Computed values

| crystal | symmetry | system | theory | quadrupole coupling eQVzz/h of ²⁷Al [MHz] | net spin on the atom (in its Voronoi cell) [electrons] |
|---|---|---|---|---|---|
| wurtzite AlN | P63mc | Si on Al's site next to Zr on Al's site, charge +1, spin 1/2, about C1 symmetry, nucleus: Al with 4 N at 1.86 to 1.89 Å, 3.14 Å from the atom with the most spin | r2SCAN on HSE06 geometries | -2.00 | 0.011 |